Computed values

* ThRhAl (P31m): r²SCAN DOS within ~0.4 eV of E_F 0.612 states/eV per atom